DFT results

[transition-state theory on rev-vdW-DF2//r²SCAN+rVV10 (no better than guessing on published processes)] clean W(110) vs. a-Si₃N₄, σ(NH₂) = 4.3 nm⁻², σ(NH) = 4.3 nm⁻², initial uptake of HfCl4 after the inhibitor hexafluoroacetylacetone (enol) (100 Pa; a layer with a one-molecule gap in each cell wherever it stays), precursor at 10 Pa (remark: this method missed its lab check on sticking probabilities; first steps on ideal surfaces, not a film's selectivity; one patch of a glass that a learned potential made; the slab has a lower form; this approach missed its lab check on selectivity; uptake on Si3N4 may be too high; uptake on W(110) may be too high): log10 of the ratio of the uptake rate on W(110) to that on Si₃N₄ at 150 °C = 0.0, log10 of the ratio of the uptake rate on W(110) to that on Si₃N₄ at 350 °C = 2.3